Computed values

DFT (PBE) predicts that inverse perovskite AlCSc₃ has a calculated E_g of 0.00 eV.
r2SCAN+rVV10 predicts that orthorhombic Bi₂Se₃ has a calculated E_g of 0.51 eV. Measurements on Bi2Se3 (tetradymite, R-3m) find a band gap of 0.27 eV (298 K).
r2SCAN+U predicts that F₆RbV₂ [Imma] has a maximum local magnetic moment of 2.02 μB, a magnetization of 0.41 T, a magnitude of the spin polarisation of the Fermi-level density of states of 100 % and an energy change from FM to the most stable non-FM ordering of 15 meV per magnetic atom.
vdW-DF-cx predicts that Bi2Sn3Br6 [R-3m] has a D_calc of 5.53 g/cc and an energy relative to competing phases of 54 meV atom⁻¹.
DFT (PBEsol) predicts that A15 GaV₃ (remark: the magnetic order is undecided) has a maximum local magnetic moment of 0.07 μB, a magnetization of 0.07 T, a magnitude of the spin polarisation of the Fermi-level density of states of 7 % and an energy change from FM to the most stable non-FM ordering of 0.0 meV per magnetic atom.
r2SCAN meta-GGA gives B₃GdIr₆ [P6̄] a magnetic moment of 0.71 Bohr magnetons per atom.
r2SCAN meta-GGA gives BaMgO₆Si₂ [I4/m] a heat of formation of -3.06 eV per atom.
HSE06 hybrid DFT predicts that Mn2Ge3O8 [R-3m] has a heat of formation of -1.79 eV per atom.